Computed values

rhombohedral MgSi(BO3)2 (space group R-3), neutral oxygen vacancy (VO); r2SCAN; total magnetic moment difference (cell with one vacancy minus perfect cell) 0.00 Bohr magnetons
rock-salt rubidium iodide (space group Fm-3m); the study of doping limits (r²SCAN+rVV10, against HSE06's band edges); CBM energy minus n-type Fermi-level pinning energy -0.57 eV; Fermi-level limit for hole doping, measured upward from the top of the valence band 0.02 eV
trigonal barium tetragermanate (space group P321), aluminum incorporated on the germanium sublattice (AlGe); the study of a defect in HSE06 (with r²SCAN's lattice and size correction); EC − ED (HSE06) 4.46 eV; acceptor transition level of the defect above the valence band maximum (HSE06) 1.00 eV; HSE06 trap depth of the deepest defect level, relative to the nearest band edge 1.00 eV
triclinic Sr4Sn11IrO16 (space group P1); HSE06; computed direct band gap 1.90 eV